Calculated properties

## Te2SeO7 (space group Pmn2_1), orbitals: O Se Te
r2SCAN+D3 results
Te p contribution to the monolayer conduction band minimum: 43 %